Relaxed structures from a DFT study of these cases:
- an N vacancy with added H near the interface of Si3N4 on the polar faces of GaN
- an N vacancy near the interface of Si3N4 on the polar faces of GaN

They can include metastable forms and reference structures, such as a clean host or a free molecule. Learned potentials proposed many of the starting structures, and made any amorphous part.

A periodic cell (Ga75H22N145Si50, charge -2), relaxed in r2SCAN:
292
Lattice="11.4786 0 0 -0.4415 11.4701 0 -0.2932 -0.2245 23.9293" pbc="T T T"
N 10.176 1.218 0.419
N 0.051 6.619 0.527
N 9.19 4.396 0.665
N 6.151 4.971 0.744
N 4.328 11.073 0.748
N 1.696 0.42 0.81
N 7.002 1.956 0.768
N 3.856 2.705 0.813
N 0.776 3.552 0.823
N 3.068 5.765 0.84
N 2.174 8.847 0.815
N 10.547 9.623 0.765
N 8.31 7.35 0.907
N 5.27 8.066 0.871
N 7.425 10.394 0.981
Ga 8.745 2.487 1.248
Ga 10.145 7.828 1.341
Ga 9.24 10.962 1.307
Ga 6.546 0.268 1.44
Ga 3.383 0.889 1.431
Ga 0.411 1.663 1.353
Ga 5.706 3.161 1.399
Ga 10.957 4.862 1.413
Ga 4.76 6.249 1.404
Ga 1.795 7.018 1.361
Ga 0.845 10.174 1.376
Ga 2.595 4.076 1.454
Ga 7.86 5.555 1.454
Ga 7.003 8.608 1.545
Ga 3.923 9.328 1.475
N 0.35 1.733 3.323
N 8.788 2.502 3.259
N 10.961 4.823 3.33
N 1.686 7.081 3.338
N 10.099 7.84 3.299
N 0.807 10.117 3.346
N 9.213 10.932 3.283
N 6.528 0.192 3.387
N 3.468 0.941 3.381
N 5.648 3.255 3.354
N 2.563 3.995 3.393
N 7.869 5.546 3.37
N 4.807 6.309 3.371
N 6.992 8.609 3.446
N 3.901 9.359 3.392
Ga 1.675 0.443 3.983
Ga 10.081 1.232 3.984
Ga 7.007 1.992 3.96
Ga 3.893 2.727 4.018
Ga 0.793 3.502 3.996
Ga 9.203 4.262 3.983
Ga 6.096 5.024 4.015
Ga 3.014 5.8 3.982
Ga -0.062 6.594 4.011
Ga 8.344 7.333 4.013
Ga 5.219 8.079 4.048
Ga 2.111 8.855 4.013
Ga 10.521 9.641 3.972
Ga 7.451 10.422 4.004
Ga 4.336 11.152 4.043
N 10.072 1.221 5.949
N 6.987 1.986 5.928
N 9.195 4.273 5.936
N 2.995 5.802 5.945
N 10.508 9.643 5.932
N 1.666 0.455 5.954
N 3.88 2.74 5.97
N 0.786 3.51 5.953
N 6.093 5.03 5.957
N -0.09 6.579 5.958
N 8.32 7.341 5.953
N 5.203 8.093 5.983
N 2.105 8.871 5.962
N 7.433 10.409 5.956
N 4.321 11.158 5.987
Ga 6.538 0.207 6.594
Ga 3.421 0.964 6.617
Ga 0.355 1.73 6.625
Ga 8.743 2.491 6.587
Ga 5.65 3.24 6.589
Ga 2.551 4.02 6.601
Ga 10.956 4.789 6.601
Ga 7.863 5.551 6.566
Ga 4.757 6.297 6.592
Ga 1.681 7.084 6.598
Ga 10.079 7.875 6.602
Ga 6.981 8.62 6.575
Ga 3.866 9.37 6.601
Ga 0.783 10.15 6.623
Ga 9.197 10.91 6.61
N 8.725 2.502 8.544
N 5.629 3.238 8.543
N 7.843 5.568 8.508
N 4.74 6.288 8.54
N 1.665 7.093 8.547
N 6.958 8.623 8.523
N 3.845 9.362 8.543
N 6.511 0.197 8.558
N 3.406 0.97 8.578
N 0.351 1.735 8.605
N 2.537 4.018 8.564
N 10.953 4.802 8.563
N 10.066 7.907 8.556
N 0.775 10.155 8.604
N 9.185 10.911 8.576
Ga 9.165 4.303 9.143
Ga 6.087 5.021 9.147
Ga 8.3 7.354 9.132
Ga 5.184 8.085 9.121
Ga 10.05 1.231 9.203
Ga 6.96 1.981 9.186
Ga 3.86 2.752 9.214
Ga 2.962 5.802 9.196
Ga -0.107 6.615 9.17
Ga 2.087 8.865 9.227
Ga 7.411 10.399 9.175
Ga 4.281 11.144 9.164
Ga 1.664 0.45 9.293
Ga 0.789 3.519 9.254
Ga 10.506 9.673 9.304
N 10.018 1.25 11.149
N 9.143 4.348 11.078
N 6.086 4.992 11.096
N 2.93 5.804 11.147
N -0.142 6.661 11.106
N 8.292 7.373 11.056
N 5.17 8.048 11.054
N 7.396 10.393 11.142
N 4.231 11.097 11.11
N 6.957 1.962 11.159
N 3.855 2.76 11.181
N 2.084 8.84 11.191
N 1.678 0.442 11.306
N 0.772 3.539 11.262
N 10.504 9.731 11.368
Ga 6.444 0.147 11.69
Ga 8.729 2.569 11.719
Ga 10.904 4.882 11.674
Ga 7.802 5.626 11.728
Ga 4.73 6.249 11.673
Ga 6.926 8.591 11.658
Ga 3.869 9.286 11.74
Ga 3.463 0.972 11.845
Ga 5.635 3.226 11.77
Ga 1.608 7.062 11.831
Ga 9.997 7.911 11.828
Ga 0.299 1.723 11.871
Ga 2.552 4.053 11.925
Ga 9.088 11.001 11.873
Ga 0.873 10.113 12.033
H 0.126 1.56 13.412
N 6.082 -0.077 13.513
H 3.969 1.188 13.52
N 6.835 8.262 13.52
N 8.904 2.956 13.587
N 10.712 5.234 13.62
N 4.909 6.089 13.568
N 7.962 5.747 13.666
N 3.955 8.672 13.743
N 5.567 3.148 13.825
N 2.926 4.224 13.8
N 1.304 7.155 13.757
N 9.825 7.822 13.788
N 9.004 -0.005 13.956
H -0.083 4.576 14.028
N 1.509 9.827 14.008
H 6.535 3.375 14.07
Si 9.078 4.583 14.11
Si 5.367 7.597 14.15
H 4.185 9.605 14.12
Si 8.177 7.402 14.227
Si 4.543 4.615 14.325
Si -0.307 6.857 14.32
H 0.396 2.687 14.432
Si 5.456 1.259 14.479
Si 2.304 8.343 14.513
H 9.292 10.956 14.489
Si 6.922 11.161 14.597
Si 8.776 1.701 14.727
N 0.52 3.411 15.15
N 7.18 1.343 15.24
Si 2.169 3.852 15.267
Si 0.886 10.64 15.296
N 1.483 0.856 15.499
N 3.377 2.685 15.844
N 9.185 4.369 15.784
N 10.69 10.643 15.824
N 4.629 0.367 15.899
N 10.047 1.843 15.935
N 5.602 7.602 15.852
N 6.597 10.099 15.869
N 4.738 4.78 16.058
N -0.291 6.788 16.074
Si 10.584 3.467 16.172
N 2.752 8.057 16.209
Si 7.069 8.449 16.247
H 9.332 8.571 16.202
Si -0.126 0.841 16.314
Si 3.016 1.124 16.29
N 1.994 5.196 16.409
H 9.111 5.195 16.366
Si 4.573 3.285 16.947
Si 4.349 7.901 16.896
N 1.426 10.192 16.948
Si 5.302 10.796 16.886
H 6.421 1.969 16.964
Si 10.14 7.754 17.069
Si 3.502 5.343 17.185
Si 0.557 5.695 17.176
Si -0.208 10.315 17.439
N 11.08 4.19 17.616
Si 2.548 9.191 17.632
N 4.294 9.526 17.564
N 5.74 2.296 17.661
H 6.889 6.058 17.774
N 2.642 1.341 17.94
N 7.179 8.695 18.037
N 6.923 0.065 18.121
N -0.081 0.426 18.067
N 9.471 6.545 18.082
N 4.085 6.659 18.085
N 3.566 3.966 18.187
N 10.703 8.966 18.185
H 2.175 0.586 18.413
N 0.67 6.676 18.618
H 8.717 2.147 18.711
Si 8 6.037 18.742
Si 7.463 10.297 18.796
Si 2.714 2.723 18.93
Si 5.996 1.24 19.094
Si 10.078 3.876 19.054
N 9.624 2.208 19.165
N 8.394 4.46 19.277
Si 10.619 6.502 19.408
N 2.111 8.848 19.363
Si 10.381 0.706 19.456
N 9.053 10.648 19.502
Si 6.549 8.101 19.64
Si 4.319 6.256 19.805
Si 10.234 9.322 19.799
N 5.033 -0.066 19.913
N 1.327 3.019 19.942
Si 1.659 7.244 19.96
N 3.828 2.303 20.138
N 5.472 4.892 20.138
N 10.946 4.953 20.085
N 7.547 6.857 20.21
N 4.945 7.908 20.224
N 6.701 9.724 20.238
N 6.449 2.477 20.299
N 2.625 5.838 20.284
Si 7.149 4.061 20.386
N 9.962 7.762 20.363
N 2.193 0.302 20.494
Si 1.157 4.633 20.613
Si 1.77 10.052 20.64
Si 4.946 3.352 20.729
Si 3.831 0.735 20.771
Si 4.841 9.726 20.756
N 0.038 9.875 20.838
Si 1.175 1.588 21.037
N 11.031 0.939 21.134
H -0.291 10.707 21.337
Si 8.724 7.355 21.467
N 0.766 7.327 21.57
H 0.264 8.216 21.572
N 3.208 9.86 21.665
Si 7.31 10.087 21.858
N 8.403 0.278 22.099
N 7.397 4.295 22.133
N 0.801 4.805 22.315
N 8.239 8.743 22.29
N 5.591 10.149 22.344
N 4.13 0.925 22.448
N 4.568 3.619 22.388
N 9.571 6.008 22.353
H 7.599 0.805 22.464
Si 9.837 1.25 22.503
N 1.715 2.291 22.517
N 10.147 3.024 22.507
H 5.532 6.103 22.536
Si -0.133 6.216 22.653
Si 8.992 4.38 22.825
Si 5.824 4.708 22.928
Si 4.112 10.815 22.935
Si 3.469 2.393 23.023
Si 0.407 3.329 23.036
H 1.934 8.616 23.723
H 10.187 9.385 23.672
H 7.96 7.27 23.826
H 5.013 7.889 23.78
H 6.964 10.068 23.92

A periodic cell (Ga75H22N145Si50, charge +1, net moment 1 μB), relaxed in r2SCAN:
292
Lattice="11.4786 0 0 -0.4415 11.4701 0 -0.2932 -0.2245 23.9293" pbc="T T T"
H 7.245 10.283 0.03
N 10.158 1.236 0.445
N 0.028 6.632 0.538
N 9.174 4.408 0.688
N 1.683 0.434 0.826
N 6.989 1.966 0.785
N 3.835 2.718 0.839
N 0.759 3.569 0.837
N 6.125 4.983 0.766
N 3.053 5.78 0.848
N 2.163 8.859 0.828
N 10.537 9.638 0.781
N 4.294 11.096 0.787
N 8.299 7.355 0.932
N 5.261 8.082 0.894
N 7.414 10.404 1.016
Ga 8.73 2.498 1.26
Ga 9.23 10.972 1.32
Ga 6.526 0.275 1.45
Ga 0.403 1.678 1.362
Ga 5.69 3.171 1.41
Ga 10.943 4.87 1.424
Ga 4.744 6.266 1.417
Ga 1.785 7.032 1.367
Ga 10.128 7.846 1.353
Ga 0.839 10.187 1.387
Ga 3.363 0.906 1.46
Ga 2.582 4.093 1.466
Ga 7.837 5.563 1.468
Ga 3.912 9.34 1.496
Ga 6.993 8.615 1.567
N 0.354 1.738 3.333
N 8.793 2.501 3.267
N 10.963 4.831 3.337
N 1.689 7.089 3.345
N 10.103 7.845 3.308
N 9.217 10.935 3.294
N 6.529 0.194 3.397
N 3.468 0.947 3.404
N 5.65 3.258 3.365
N 2.566 4.003 3.402
N 7.87 5.547 3.382
N 4.808 6.315 3.381
N 3.904 9.363 3.411
N 0.812 10.123 3.357
N 6.998 8.61 3.466
Ga 1.677 0.447 3.991
Ga 10.09 1.232 3.989
Ga 7.007 1.992 3.958
Ga 3.896 2.733 4.024
Ga 0.801 3.506 3.995
Ga 9.206 4.264 3.981
Ga 6.095 5.028 4.018
Ga 3.018 5.806 3.984
Ga -0.055 6.601 4.013
Ga 8.348 7.333 4.017
Ga 2.117 8.861 4.021
Ga 10.529 9.645 3.975
Ga 7.453 10.426 4.005
Ga 5.223 8.082 4.056
Ga 4.339 11.156 4.055
N 10.093 1.213 5.949
N 7.003 1.979 5.923
N 0.807 3.503 5.948
N 9.213 4.267 5.93
N 3.014 5.801 5.944
N 10.527 9.641 5.932
N 1.684 0.449 5.96
N 3.895 2.737 5.972
N 6.108 5.027 5.957
N -0.068 6.579 5.956
N 8.341 7.339 5.955
N 5.221 8.092 5.987
N 2.125 8.87 5.969
N 7.452 10.408 5.955
N 4.338 11.154 5.997
Ga 6.556 0.2 6.594
Ga 3.442 0.96 6.617
Ga 0.377 1.725 6.619
Ga 8.761 2.48 6.572
Ga 5.668 3.234 6.579
Ga 2.574 4.019 6.595
Ga 10.982 4.785 6.579
Ga 7.88 5.546 6.554
Ga 4.776 6.297 6.59
Ga 1.707 7.081 6.594
Ga 10.101 7.872 6.595
Ga 6.999 8.619 6.57
Ga 3.889 9.365 6.609
Ga 0.804 10.145 6.623
Ga 9.214 10.902 6.606
N 8.758 2.473 8.52
N 5.662 3.22 8.527
N 11 4.786 8.529
N 7.878 5.552 8.492
N 4.777 6.286 8.533
N 1.712 7.083 8.538
N 10.108 7.896 8.544
N 6.992 8.616 8.513
N 3.888 9.348 8.55
N 6.545 0.181 8.556
N 3.441 0.958 8.573
N 0.389 1.718 8.593
N 2.577 4.013 8.554
N 0.812 10.14 8.599
N 9.214 10.891 8.567
Ga 9.214 4.277 9.085
Ga 6.111 5.006 9.119
Ga -0.06 6.596 9.138
Ga 8.334 7.348 9.104
Ga 5.232 8.074 9.135
Ga 10.088 1.209 9.183
Ga 6.991 1.967 9.171
Ga 3.894 2.741 9.204
Ga 0.833 3.505 9.23
Ga 3.008 5.795 9.195
Ga 2.132 8.851 9.224
Ga 7.441 10.383 9.181
Ga 4.314 11.132 9.165
Ga 1.705 0.435 9.282
Ga 10.542 9.663 9.286
N 9.22 4.295 11.001
N 8.344 7.358 11.021
N 10.072 1.212 11.124
N 6.992 1.947 11.142
N 6.112 4.971 11.061
N 3.001 5.797 11.145
N -0.07 6.632 11.064
N 5.246 8.039 11.076
N 4.273 11.084 11.104
N 3.892 2.747 11.164
N 0.829 3.515 11.23
N 2.146 8.825 11.187
N 7.429 10.373 11.153
N 1.722 0.42 11.279
N 10.551 9.719 11.335
Ga 10.962 4.855 11.625
Ga 7.868 5.564 11.588
Ga 6.477 0.14 11.694
Ga 8.78 2.533 11.664
Ga 5.669 3.213 11.75
Ga 4.798 6.245 11.698
Ga 7.003 8.564 11.704
Ga 3.935 9.273 11.747
Ga 3.5 0.959 11.842
Ga 0.348 1.703 11.849
Ga 1.67 7.043 11.815
Ga 10.071 7.881 11.759
Ga 2.601 4.044 11.908
Ga 9.124 10.978 11.86
Ga 0.925 10.094 12.008
H 0.209 1.525 13.391
N 6.075 -0.038 13.52
H 3.862 1.153 13.453
N 9.004 2.887 13.518
N 8.038 5.61 13.47
N 10.8 5.18 13.572
N 5 6.098 13.603
N 6.996 8.218 13.598
N 1.383 7.129 13.744
N 9.929 7.761 13.686
N 5.57 3.137 13.83
N 2.946 4.259 13.79
N 4.06 8.67 13.757
N 9.003 -0.041 13.941
H -0.001 4.52 13.976
Si 9.156 4.508 14.015
N 1.556 9.81 13.974
H 6.539 3.376 14.068
Si 8.329 7.192 14.098
H 4.265 9.613 14.127
Si 5.5 7.595 14.206
Si 4.561 4.634 14.335
Si -0.235 6.813 14.259
H 0.431 2.668 14.433
Si 5.528 1.312 14.509
Si 2.382 8.332 14.482
H 9.284 10.92 14.492
Si 6.92 11.188 14.6
Si 8.816 1.678 14.683
N 7.218 1.386 15.223
N 0.548 3.381 15.164
Si 2.188 3.862 15.251
Si 0.885 10.602 15.259
N 1.509 0.814 15.499
N 9.203 4.352 15.703
N 10.67 10.651 15.736
N 3.381 2.719 15.838
N 4.628 0.44 15.893
N 10.055 1.827 15.906
N 5.754 7.657 15.925
N 6.521 10.223 15.92
N -0.282 6.745 16.032
H 8.427 8.449 15.992
Si 10.574 3.442 16.14
N 4.739 4.812 16.069
H 9.085 5.208 16.233
N 2.822 8.043 16.178
Si -0.113 0.836 16.271
Si 3.016 1.162 16.273
N 1.996 5.197 16.412
Si 7.044 8.693 16.452
Si 4.407 7.934 16.904
N 1.319 10.059 16.907
Si 5.246 10.893 16.928
H 6.438 2.029 17.042
Si 4.564 3.317 16.959
Si 0.535 5.577 17.141
Si 3.503 5.372 17.193
Si 10.547 7.516 17.386
Si -0.308 10.303 17.361
N 11.053 4.15 17.605
Si 2.535 9.179 17.6
N 4.258 9.578 17.556
N 5.718 2.342 17.701
H 6.829 6.084 17.795
N 2.613 1.346 17.923
N -0.129 0.402 18.031
N 9.43 6.499 18.142
N 4.089 6.693 18.088
N 10.427 9.033 18.086
N 6.863 0.128 18.187
N 3.542 3.986 18.19
N 7.08 8.787 18.17
H 2.09 0.606 18.364
N 0.437 6.79 18.507
H 8.664 2.131 18.727
Si 7.927 6.048 18.768
Si 2.704 2.724 18.926
Si 7.377 10.374 18.906
Si 10.023 3.871 19.041
N 9.587 2.212 19.145
Si 5.919 1.288 19.156
N 8.353 4.478 19.321
N 2.048 8.853 19.335
Si 10.355 0.719 19.445
Si 10.492 6.449 19.545
N 8.987 10.698 19.546
Si 6.488 8.144 19.725
Si 4.274 6.292 19.806
Si 10.124 9.355 19.782
Si 1.558 7.291 19.936
N 4.983 -0.065 19.958
N 1.33 3.022 19.956
N 3.84 2.292 20.11
N 10.95 4.916 20.075
N 5.409 4.922 20.169
N 2.494 5.859 20.167
N 7.488 6.878 20.244
N 4.876 7.936 20.272
N 6.642 9.763 20.337
N 6.414 2.506 20.355
Si 7.109 4.079 20.431
N 9.881 7.8 20.386
N 2.146 0.321 20.498
Si 1.148 4.626 20.624
Si 1.717 10.072 20.627
Si 3.781 0.741 20.798
Si 4.901 3.375 20.757
Si 4.779 9.752 20.816
N -0.023 9.895 20.765
N 10.991 0.96 21.14
Si 1.138 1.602 21.053
H -0.353 10.735 21.258
N 0.68 7.34 21.53
Si 8.654 7.384 21.51
H 0.174 8.229 21.544
N 3.134 9.875 21.687
Si 7.242 10.113 21.942
N 8.355 0.297 22.16
N 7.355 4.326 22.169
N 0.778 4.826 22.321
N 9.542 6.019 22.349
N 4.509 3.644 22.41
N 8.173 8.755 22.353
N 5.518 10.157 22.415
H 7.566 0.831 22.548
N 4.073 0.943 22.473
Si 9.797 1.268 22.519
N 1.676 2.306 22.534
N 10.114 3.042 22.524
H 5.48 6.129 22.569
Si -0.17 6.224 22.668
Si 8.957 4.392 22.848
Si 0.377 3.349 23.05
Si 5.776 4.732 22.951
Si 4.043 10.835 22.975
Si 3.427 2.409 23.052
H 1.936 8.64 23.736
H 10.178 9.401 23.689
H 5.007 7.912 23.804
H 7.939 7.288 23.854

A periodic cell (Ga75H22N145Si50, charge +1, net moment 1 μB), relaxed in r2SCAN:
292
Lattice="11.4786 0 0 -0.4415 11.4701 0 -0.2932 -0.2245 23.9293" pbc="T T T"
H 7.257 10.29 0.016
N 10.171 1.225 0.447
N 0.045 6.62 0.55
N 9.193 4.397 0.689
N 1.696 0.425 0.834
N 7.005 1.96 0.795
N 3.856 2.708 0.835
N 0.775 3.556 0.841
N 6.145 4.976 0.762
N 2.175 8.85 0.831
N 10.548 9.628 0.783
N 4.322 11.082 0.774
N 3.067 5.769 0.865
N 8.313 7.349 0.929
N 5.274 8.072 0.891
N 7.427 10.396 1.006
Ga 8.747 2.494 1.254
Ga 10.144 7.833 1.349
Ga 9.241 10.964 1.316
Ga 6.543 0.268 1.447
Ga 3.383 0.894 1.446
Ga 0.414 1.67 1.362
Ga 5.705 3.166 1.407
Ga 10.961 4.865 1.422
Ga 4.761 6.255 1.412
Ga 1.795 7.023 1.369
Ga 0.849 10.177 1.383
Ga 2.596 4.078 1.464
Ga 7.856 5.554 1.464
Ga 3.925 9.332 1.487
Ga 7.006 8.609 1.558
N 0.357 1.734 3.337
N 8.799 2.5 3.272
N 10.969 4.826 3.342
N 10.106 7.841 3.312
N 9.221 10.931 3.297
N 6.535 0.19 3.4
N 3.475 0.942 3.398
N 5.656 3.255 3.367
N 2.571 3.996 3.406
N 7.877 5.544 3.384
N 4.816 6.311 3.385
N 1.692 7.084 3.353
N 3.909 9.359 3.408
N 0.815 10.118 3.359
N 7.003 8.607 3.463
Ga 1.683 0.444 3.983
Ga 10.093 1.23 3.988
Ga 7.014 1.99 3.955
Ga 3.901 2.728 4.021
Ga 0.804 3.503 3.996
Ga 9.212 4.262 3.983
Ga 6.102 5.024 4.018
Ga 3.023 5.801 3.979
Ga -0.052 6.597 4.015
Ga 8.351 7.33 4.016
Ga 2.12 8.857 4.017
Ga 10.531 9.641 3.973
Ga 7.457 10.421 4.004
Ga 4.344 11.152 4.048
Ga 5.228 8.079 4.053
N 7 1.982 5.927
N 9.208 4.271 5.938
N 3.008 5.801 5.946
N 10.521 9.641 5.937
N 1.679 0.452 5.959
N 10.087 1.218 5.955
N 3.892 2.738 5.974
N 0.8 3.506 5.955
N 6.107 5.028 5.963
N -0.077 6.579 5.966
N 8.335 7.339 5.961
N 5.217 8.092 5.99
N 2.118 8.871 5.969
N 7.447 10.408 5.96
N 4.333 11.156 5.994
Ga 6.55 0.204 6.588
Ga 3.436 0.961 6.613
Ga 0.372 1.727 6.62
Ga 8.755 2.486 6.578
Ga 5.663 3.235 6.58
Ga 2.567 4.018 6.593
Ga 10.972 4.785 6.589
Ga 7.875 5.548 6.56
Ga 4.77 6.294 6.587
Ga 1.7 7.082 6.591
Ga 10.094 7.874 6.599
Ga 6.994 8.619 6.572
Ga 3.882 9.368 6.601
Ga 0.799 10.148 6.617
Ga 9.21 10.906 6.603
N 8.745 2.489 8.534
N 5.648 3.227 8.534
N 10.978 4.791 8.549
N 7.863 5.56 8.507
N 4.762 6.283 8.537
N 1.692 7.087 8.541
N 6.978 8.62 8.526
N 3.868 9.355 8.545
N 6.53 0.191 8.554
N 3.427 0.963 8.573
N 0.375 1.725 8.599
N 2.559 4.014 8.557
N 10.089 7.902 8.559
N 0.797 10.148 8.597
N 9.203 10.905 8.57
Ga 9.193 4.289 9.114
Ga 6.099 5.009 9.128
Ga -0.076 6.601 9.145
Ga 8.318 7.35 9.116
Ga 5.204 8.077 9.115
Ga 10.073 1.224 9.189
Ga 6.978 1.975 9.176
Ga 3.878 2.745 9.205
Ga 0.817 3.511 9.239
Ga 2.987 5.796 9.191
Ga 2.111 8.858 9.219
Ga 7.429 10.399 9.167
Ga 4.299 11.139 9.161
Ga 1.691 0.442 9.282
Ga 10.529 9.676 9.281
N 9.181 4.324 11.047
N 10.047 1.237 11.133
N 6.975 1.957 11.149
N 6.097 4.973 11.081
N 2.965 5.8 11.142
N -0.1 6.643 11.08
N 8.316 7.367 11.057
N 5.199 8.039 11.056
N 7.413 10.395 11.142
N 4.254 11.09 11.103
N 3.87 2.753 11.166
N 0.801 3.528 11.244
N 2.111 8.834 11.183
N 1.7 0.43 11.279
N 10.531 9.736 11.343
Ga 7.829 5.576 11.64
Ga 6.942 8.599 11.633
Ga 6.455 0.152 11.692
Ga 8.755 2.549 11.696
Ga 10.938 4.865 11.654
Ga 4.759 6.241 11.682
Ga 10.065 7.907 11.747
Ga 3.897 9.283 11.734
Ga 5.643 3.207 11.761
Ga 1.645 7.053 11.822
Ga 3.478 0.964 11.851
Ga 0.329 1.712 11.859
Ga 2.577 4.047 11.92
Ga 9.108 11 11.862
Ga 0.909 10.111 12.02
H 3.83 1.129 13.449
H 0.175 1.519 13.395
N 6.088 -0.039 13.523
N 6.897 8.263 13.535
N 8.943 2.935 13.554
N 10.749 5.219 13.593
N 8.001 5.697 13.593
N 4.971 6.081 13.581
N 1.337 7.148 13.743
N 9.882 7.813 13.721
N 4.006 8.67 13.741
N 5.564 3.12 13.84
N 2.932 4.252 13.794
N 9.026 -0.019 13.932
Si 8.266 7.335 13.919
H -0.053 4.556 14.015
N 1.529 9.824 13.98
H 6.534 3.36 14.072
Si 9.13 4.55 14.079
H 4.224 9.607 14.119
Si 5.416 7.59 14.168
Si 4.541 4.619 14.342
Si -0.262 6.834 14.306
H 0.418 2.669 14.443
Si 5.542 1.298 14.533
Si 2.335 8.342 14.497
H 9.311 10.946 14.482
Si 6.947 11.179 14.587
Si 8.821 1.701 14.715
N 0.527 3.412 15.14
N 7.228 1.357 15.246
Si 2.166 3.878 15.265
Si 0.886 10.622 15.278
N 1.488 0.835 15.501
H 8.146 7.83 15.662
N 3.37 2.711 15.838
N 9.194 4.353 15.752
N 10.677 10.628 15.777
N 4.644 0.418 15.891
N 10.07 1.837 15.925
N 5.66 7.614 15.881
N 6.598 10.154 15.885
N 4.725 4.802 16.069
N -0.329 6.788 16.051
Si 10.597 3.463 16.175
N 2.778 8.049 16.184
Si -0.122 0.819 16.312
Si 3.007 1.153 16.282
N 1.974 5.222 16.402
H 9.088 5.162 16.352
Si 6.962 8.582 16.409
Si 4.35 7.9 16.901
N 1.381 10.126 16.922
Si 5.279 10.854 16.915
H 6.441 2.028 17.03
Si 4.555 3.308 16.965
Si 10.018 7.709 17.028
Si 3.473 5.36 17.196
Si 0.535 5.711 17.181
Si -0.254 10.271 17.4
N 4.285 9.546 17.537
N 11.073 4.196 17.616
Si 2.536 9.183 17.632
N 5.719 2.325 17.692
H 6.868 6.063 17.809
N 2.625 1.343 17.933
N 6.892 0.093 18.15
N -0.1 0.383 18.051
N 9.447 6.493 18.094
N 4.076 6.673 18.093
N 7.152 8.737 18.103
N 10.565 8.951 18.119
N 3.532 3.978 18.191
H 2.136 0.589 18.388
N 0.65 6.701 18.613
H 8.718 2.144 18.734
Si 7.977 6.013 18.779
Si 2.701 2.72 18.939
Si 7.433 10.347 18.861
Si 5.951 1.263 19.135
Si 10.075 3.878 19.065
N 9.639 2.207 19.156
N 8.382 4.442 19.312
Si 10.606 6.503 19.409
N 2.106 8.853 19.358
Si 10.383 0.702 19.458
N 9.029 10.664 19.521
Si 6.533 8.108 19.709
Si 4.305 6.257 19.823
Si 10.193 9.317 19.773
N 5.011 -0.075 19.936
N 1.328 3.019 19.965
Si 1.642 7.252 19.964
N 3.847 2.29 20.117
N 10.949 4.958 20.09
N 5.46 4.894 20.155
N 7.536 6.858 20.237
N 4.924 7.914 20.248
N 6.439 2.473 20.341
N 2.607 5.845 20.286
N 6.682 9.737 20.285
Si 7.143 4.048 20.421
N 9.942 7.763 20.359
N 2.176 0.311 20.505
Si 1.153 4.638 20.625
Si 1.752 10.059 20.634
Si 4.931 3.357 20.749
Si 3.812 0.733 20.79
Si 4.814 9.732 20.791
N 0.016 9.882 20.779
Si 1.163 1.591 21.059
N 11.019 0.939 21.152
H -0.321 10.714 21.277
Si 8.721 7.359 21.487
N 0.747 7.34 21.579
H 0.233 8.223 21.569
N 3.182 9.866 21.683
Si 7.293 10.091 21.902
N 8.39 0.281 22.135
N 7.387 4.299 22.163
N 0.798 4.814 22.33
N 8.229 8.743 22.315
N 4.548 3.627 22.405
N 9.568 6.013 22.372
N 5.569 10.146 22.381
H 7.586 0.816 22.487
N 4.113 0.932 22.466
Si 9.823 1.257 22.514
N 1.705 2.293 22.54
N 10.14 3.027 22.528
H 5.518 6.114 22.558
Si -0.138 6.221 22.663
Si 8.987 4.385 22.843
Si 5.81 4.716 22.942
Si 3.457 2.398 23.043
Si 4.091 10.822 22.957
Si 0.402 3.338 23.05
H 1.939 8.619 23.738
H 10.185 9.387 23.691
H 7.963 7.271 23.847
H 5.018 7.897 23.801
